When a 3-atom Pd cluster on hydroxylated α-Al2O3(0001), with 15.3 bridging OH per nm² (unreacted with the surface) is calculated with r²SCAN+rVV10 (remark: this method missed its lab check; the flat form isn't level), the energy of the heaped or upright form less the flat-lying form is -0.13 eV. We ran transition-state theory on rev-vdW-DF2//r²SCAN+rVV10 on the etch step (*Ge)2(*SiH)GeH + NF2(g) → (*Ge)2(*SiH)Ge• + NHF2(g) (NF2• taking H) on Si0.5Ge0.5(100)-2×1 with one H saturating the dangling bond of each dimer atom (1.22 nm² cell) (remark: r2SCAN+rVV10 missed its lab check on barriers; one random arrangement of the alloy; semilocal DFT tends to lower or remove radicals' barriers) and found that its log10 reaction rate (s⁻¹ per free site, from gas, 1 Torr, 25 °C) is 2.4, its log10 reaction rate (s⁻¹ per free site, from gas, 1 Torr, 250 °C) is 2.5, its log10 reaction rate (s⁻¹ per free site, from gas, 1 Torr, 600 °C) is 2.7 and its log10 of the rate constant in s⁻¹ for passage from the adsorbed state through the TS at 25 °C is 11.0. We ran scalar-relativistic Hartree-Fock on the isolated neutral Lu–W diatomic system (lowest electronic state found, relative to the separate atoms) (remark: not checked against measurements; lacks spin-orbit coupling, which matters here) and found that its interaction energy ΔE_int at 1.1 Å is 160.6 eV, its interaction energy ΔE_int at 1.2 Å is 101.1 eV, its interaction energy ΔE_int at 1.3 Å is 65.02 eV, its interaction energy ΔE_int at 1.4 Å is 42.00 eV, its interaction energy ΔE_int at 1.5 Å is 27.50 eV and its interaction energy ΔE_int at 1.6 Å is 17.89 eV. When the initial uptake of bis(ethylcyclopentadienyl)ruthenium after the inhibitor (tert-butyl)(dimethylamino)dimethylsilane (100 Pa; a layer with a one-molecule gap in each cell wherever it stays, which leaves SiOCH with none) on bare Cu(111) versus methylated amorphous SiO2 (a model of SiOCH), with 2.8 Si-CH3 and 1.4 OH per nm² (precursor at 10 Pa) is calculated with transition-state theory on rev-vdW-DF2//r²SCAN+rVV10 (no better than guessing on published processes) (remark: this method missed its lab check on sticking probabilities; first steps on ideal surfaces, not a film's selectivity; one patch of a glass that a learned potential made; the limits are for a further step that takes 1 s or no time; the slab may have a lower form; this approach missed its lab check on selectivity; uptake on Cu(111) may be too high; uptake on SiOCH may be too high), the log10 uptake-rate ratio, Cu(111) over SiOCH, at 150 °C (lower bound) is 12.1, the log10 uptake-rate ratio, Cu(111) over SiOCH, at 250 °C (lower bound) is 11.2, the log10 uptake-rate ratio, Cu(111) over SiOCH, at 350 °C (lower bound) is 8.9, the upper estimate of log10 of the uptake rate on Cu(111) relative to SiOCH at 150 °C is 17.2, the upper estimate of log10 of the uptake rate on Cu(111) relative to SiOCH at 250 °C is 13.0 and the upper estimate of log10 of the uptake rate on Cu(111) relative to SiOCH at 350 °C is 10.4. We ran r²SCAN+rVV10 on a surface Si atom (bonded to O and 2 C, and to O of the adsorbate; 1.3 Å below the adsorbate-free surface's top heavy atom) beside reacted HCOOH (turned into C2H5O2 (with CH3 from the slab, on Si)) on α-cristobalite SiO2(101) with 2.4 OSiMe3 and 2.4 OH per nm² (coverage 0.61 per nm²) (remark: one of several forms of this termination; other products may be lower) and found that its bond distance R(Si–O) is 1.63 angstrom, its shortest Si-C bond distance is 1.85 angstrom, its longest Si–C bond length is 1.86 angstrom and its r(Si_surf–O_ads) is 1.66 angstrom. We ran harmonic transition-state theory on rev-vdW-DF2 on the reaction Al(CH3CH(CH2)CH3)(acac)* → Al(acac)* + CH3CH(CH2)CH3* on Al-terminated θ-CuAl2(001) (acac: acetylacetonate) (remark: this method missed its lab check on barriers; the surface itself rearranges) and found that its log10(k_rev/s⁻¹) at 300 °C, per site at unit coverages is 8.2. We ran scalar-relativistic CCSD(T) on the isolated neutral Ne–Br diatomic system (lowest electronic state found, relative to the separate atoms) (remark: not checked against measurements) and found that its interaction energy ΔE_int at 0.15 Å is 11564.3 eV, its interaction energy ΔE_int at 0.2 Å is 6734.4 eV, its interaction energy ΔE_int at 0.25 Å is 4286.7 eV, its interaction energy ΔE_int at 0.3 Å is 2816.5 eV, its interaction energy ΔE_int at 0.35 Å is 1914.4 eV and its interaction energy ΔE_int at 0.4 Å is 1343.6 eV. We ran r²SCAN-D4//ωB97X-D3(BJ) on the gas-phase dissociative ionization e⁻ + NiCl2(OH2) → NiCl(OH2)⁺ + Cl + 2 e⁻ (remark: not checked against measurements; an electronic state is unsure) and found that its 0 K thermochemical limit for the reaction is 11.44 eV. We ran transition-state theory on optB88-vdW//r²SCAN+rVV10 on the reaction RuCp2 → C10H9Ru* + H* (by C-H scission; RuCp2 = bis(cyclopentadienyl)ruthenium) at a full inhibitor layer of butanal (bound by butanal → C4H7O* + ½ H2; 3.8 per nm²) on bare ruthenium(0001) (1.57 nm² cell, gas at 10 Pa) (remark: not checked against measurements; the inhibitors move aside, over an unknown barrier; with estimated vibrations) and found that its activation energy of the reaction from the adsorbed state, from the local Arrhenius slope at 250 °C is 1.65 eV, its base-10 logarithm of the unimolecular rate constant from the adsorbed state in s⁻¹ at 250 °C is -3.8, its log10 of the reverse rate constant in s⁻¹ at 250 °C is 0.1 and its log10 of the reactive sticking coefficient at 250 °C is -13.3. When MoSi2 (space group I4/mmm) (C11b structure, under a constant hydrostatic pressure of 4 GPa, in tension along [100], other stresses relaxed, stress and strain counted from the hydrostatic state) is calculated with RPBE (remark: not checked against measurements; in r2SCAN an instability sets in before the peak), the tensile σ_ideal (first true-stress peak) is 36.2 GPa and the engineering strain corresponding to the ideal tensile strength is 15 %. When dissociative electron attachment to gas-phase HfCl3(OAc) yielding Cl⁻ and HfCl2(OAc) is calculated with B2GP-PLYP-D3(BJ)//ωB97X-D3(BJ) (remark: not checked against measurements), the 0 K thermochemical limit for the reaction is 1.75 eV. We ran TASK on r²SCAN+rVV10 geometries on a metal-ferroelectric-metal stack of (001)-oriented P4mm BaTiO3 and Ag(001) electrodes at zero bias (17 cation planes thick, ending in BaO, fcc Ag strained to fit the film, abrupt single-domain model) (remark: the same calculation in HSE06 missed its lab check; sensitive to the k-mesh) and found that its φ_Bn at the interface where P points from the electrode into the film is 1.48 eV, its conduction-band offset from the electrode Fermi level (P toward the interface) is 0.57 eV, its hole Schottky barrier height with polarization pointing away from the interface is 1.13 eV and its Schottky barrier for holes Φ_Bp (P toward the contact) is 2.03 eV. When the aqueous cleavage of the Sn-O bond of Sn(CH3)(OH)2-OSn(OH)2CH3 (a cluster model of a tin-oxo resist) by acid hydrolysis with H3O⁺ (3 further explicit waters, etchant at 1 mol/L, hydrolysis) is calculated with r²SCAN-D4/SMD//B3LYP-D4 (remark: this method missed its lab check; rough, as its top isn't a saddle; the metal has fewer neighbors than in many solids, so may react far more easily than its film; the metal may hold too few waters; ωB97M-V's barriers on metals are below measured ones; forms with a further bridge, which can be much lower, were left out), the activation free energy at 25 °C (largest rise from the reactants or any earlier minimum) is 13.0 kJ mol⁻¹ and the log10 of the per-bond transition state theory rate in s⁻¹ at 25 °C in 1 M etchant is 10.5. We ran rev-vdW-DF2 on C in place of one Al atom 1.1 Å below the Al-terminated Al3Ta(110) surface (C relaxes off the site) (remark: this method missed its lab check on pure metals) and found that its reaction energy for C substitution on the Al site, consuming CH4(g) and producing 2 H2(g) and Al(s) is 3.49 eV and its solute segregation energy (zero at the corresponding site 4.0 Å deep, negative where this site is more stable) is 0.38 eV. When an O atom (bonded to 1 In, 1 Ga and 1 Zn; 2.73 Å from the defect) at interstitial H (charge -1; as a hydroxyl; nearest metals Ga at 2.5 Å, In at 2.6 Å, Zn at 2.8 Å, In at 3.0 Å and In at 3.1 Å) in InGaZnO4 in a low-density amorphous state at 5.24 g/cm³ is calculated with r2SCAN meta-GGA (remark: not checked against measurements; a learned potential made the glass; metals trap two of the electrons, and in HSE06 such forms are almost never as stable as charge +1; without the cell's charged background, about 0.2 eV higher per unit of positive charge; with the core hole its sign may differ), the initial-state ΔBE(O 1s) vs. the O mean in the defect-free film is -0.16 eV and the O 1s BE shift (initial state only, same atom, defective minus pristine) is -0.11 eV. We ran PBEsol + a Boltzmann size-effect model on SrPt3Al2 (space group P6/mmm) ((10-10) top surface, current along [0001], single crystal with fully diffuse surfaces) (remark: not checked against measurements; its bulk resistivity comes from a calculation that missed its lab check; the lattice has imaginary phonons at 295 K in one or more functionals) and found that its ρ(295 K) of a square wire, w = h = 5 nm is 11.0 μΩ·cm, its ρ(295 K) of a square wire, w = h = 10 nm is 7.99 μΩ·cm and its ρ(295 K) of a square wire, w = h = 20 nm is 6.50 μΩ·cm. We ran RPBE//rev-vdW-DF2 on the reaction CH2C(O)CC(C)O* → CH2C(C)O* + CCO* on Mo(110) and found that its E_TS − E_IS, with the adsorbed reactant as initial state is 0.30 eV. We ran transition-state theory on rev-vdW-DF2//r²SCAN+rVV10 on the etch step COF2(g) → COF (on 1 O) + F (on 1 W) (COF2 breaking its C-F bond) on bare (001) surface of monoclinic WO3 (1.08 nm² cell) (remark: not checked against measurements; a higher saddle may lie on the way) and found that its log10 of the rate per empty site in s⁻¹ for gas-phase reactant at 1 Torr crossing the barrier at 25 °C is -10.4, its log10 of the rate per empty site in s⁻¹ for gas-phase reactant at 1 Torr crossing the barrier at 250 °C is -5.7, its log10 of the rate per empty site in s⁻¹ for gas-phase reactant at 1 Torr crossing the barrier at 600 °C is -3.1, its lg(k/s⁻¹) at 25 °C, reactant already adsorbed is -7.4, its lg(k/s⁻¹) at 250 °C, reactant already adsorbed is 0.9 and its lg(k/s⁻¹) at 600 °C, reactant already adsorbed is 5.3. We ran DD-PBE0 on HSE06 geometries on C on N's site next to a vacancy of Al in wurtzite AlN (space group P63mc) (charge -1, spin 1/2, about Cs symmetry, nucleus: N with 3 Al at 1.80 to 1.83 Å, 3.44 Å from the atom with the most spin, mean of 2 alike) (remark: this charge is never the stable one) and found that its ¹⁴N isotropic hyperfine coupling constant is 4.64 MHz, its dipolar hyperfine coupling T of ¹⁴N (A∥ = A_iso + 2T) is 3.22 MHz, its quadrupolar coupling constant C_Q for nitrogen-14 is 0.71 MHz and its N↑ − N↓ in the atom's Voronoi cell is 0.065 electrons. When the band of the Si-H stretch of SiH bonded to two Ge and Si (one mode per cell) at the reacting site after the step Si2H6(g) → Si2H5* + H* (at the two atoms of one dimer (bare Si and bare Si)) on clean Si0.25Ge0.75(001)-2×1 (2.5 nm² cell) is calculated with r²SCAN+rVV10 (remark: not checked against measurements; this method's intensities are noisy on Si and Ge, and weak ones by twofold or more; the product may have lower forms), the IR intensity per cell with the field normal to the surface is 9.8 km/mol. We ran r²SCAN+rVV10 on rescaled rev-vdW-DF2 geometries on Al/Sc-terminated Al3Sc(111) with one Sc atom 0.2 Å below the surface replaced by Ni (remark: the same calculation in rev-vdW-DF2 missed its lab check on pure metals) and found that its ΔE_subst with ferromagnetic Ni(s) as source and Sc(s) as sink is 1.60 eV and its solute segregation energy (zero at the corresponding site 4.9 Å deep, negative where this site is more stable) is -0.60 eV. We ran r²SCAN+rVV10 on an Al atom (bonded to 3 Cl, and to F of the surface) of intact adsorbed AlCl3 on fluorinated MgO(111), with 13.1 bridging F per nm² (coverage 1.09 per nm²) and found that its bond distance R(Al–Cl) is 2.09 angstrom, its aluminum–fluorine bond distance to the surface is 2.03 angstrom and its height relative to the topmost heavy atom of the surface before adsorption is 2.3 angstrom. We ran RPBE on Si at the coincidence interface of Ir(111) with β-Si3N4(0001) (one solute atom per 1.60 nm², matched at 25:3 surface cells, rotated by 30°, Si3N4 strained by 3.2% and 3.2%) (remark: the same calculation in r2SCAN missed its lab check; an idealized interface, with no sites tried inside the Si3N4) and found that its Rice-Wang strengthening energy per solute atom (positive = strengthening, negative = embrittling), solute remaining on the Ir surface is 0.25 eV. When monoclinic (P21/c) HfO2 with Yb on 18.8% of the cation sites and compensating vacancies on 4.69% of the O sites (stress-free, one quasi-random Hf26Yb6O61 cell) is calculated with HSE06 on r²SCAN+rVV10 geometries (remark: not checked against measurements; the polar phase is strongly distorted; a more distorted form of the stress-free polar phase is lower), the energy difference from the polar Pca2_1 phase, E − E(Pca2_1) is -36.3 meV per formula unit.